| compound | space group | case | method | remark | result |
|---|---|---|---|---|---|
| Ag$_3$Te | C2/m | - | r²SCAN | - | D(E) averaged from about 0.4 eV below to about 0.4 eV above E$_F$ 0.201 states/eV per atom |
| YZr$_{11}$ | P6/mmm | point defect V$_\text{Zr}$ (q = 0) (next to 2 Y and 10 Zr), 36-atom supercell | GGA-PBEsol | - | D(E) averaged from about 0.4 eV below to about 0.4 eV above E$_F$ 1.303 states/eV per atom |
| LaPdZn$_2$Si | Imm2 | point defect In$_\text{Si}$, 11.1% In doping | rev-vdW-DF2 | - | D(E) averaged from about 0.4 eV below to about 0.4 eV above E$_F$ 0.506 states/eV per atom |
| YUO$_4$ | I4$_1$/amd | - | GGA-PBEsol | doubtful | D(E) averaged from about 0.4 eV below to about 0.4 eV above E$_F$ 0.789 states/eV per atom; spin polarisation in the vicinity of the Fermi level 80.52 % |
| YMnPt$_6$ | P4/mmm | point defect Ag$_\text{Pt}$ (next to 4 Mn and 8 Pt), 1 in every 24 substituted | r2SCAN+rVV10 | - | D(E) averaged from about 0.4 eV below to about 0.4 eV above E$_F$ 0.669 states/eV per atom; spin polarisation in the vicinity of the Fermi level 5.55 %; total spin moment per cell 18.64 μ_B; maximum site-projected spin moment 4.236 μ_B |
| CaNi$_3$Cu$_2$ | Cmmm | - | BEEF-vdW | - | D(E) averaged from about 0.4 eV below to about 0.4 eV above E$_F$ 0.944 states/eV per atom |
| Sc$_2$CuGa$_2$ | C2/m | point defect Cu$_\text{Sc}$ (q = 0) (10-fold site), 30-atom supercell | HSE | - | D(E) averaged from about 0.4 eV below to about 0.4 eV above E$_F$ 0.397 states/eV per atom |
| ZrPt$_6$Ag | P4/mmm | - | r²SCAN | - | D(E) averaged from about 0.4 eV below to about 0.4 eV above E$_F$ 0.755 states/eV per atom |
| Mg2MnNi3 | P63/mmc | - | HSE | - | D(E) averaged from about 0.4 eV below to about 0.4 eV above E$_F$ 0.390 states/eV per atom; spin polarisation in the vicinity of the Fermi level -15.43 %; maximum site-projected spin moment 3.938 μ_B |
| Ca$_2$Pt$_3$AgGe$_4$ | P-4m2 | - | HSE | - | D(E) averaged from about 0.4 eV below to about 0.4 eV above E$_F$ 0.351 states/eV per atom |
| La$_2$BiO$_2$ | I4/mmm | point defect Nb$_\text{La}$, 25% Nb doping | HSE12s | - | D(E) averaged from about 0.4 eV below to about 0.4 eV above E$_F$ 0.375 states/eV per atom |
| Ca$_2$AgIn$_5$ | I4/mmm | point defect H$_\text{i}$ (q = 0), 32-atom supercell | r²SCAN | - | D(E) averaged from about 0.4 eV below to about 0.4 eV above E$_F$ 0.409 states/eV per atom |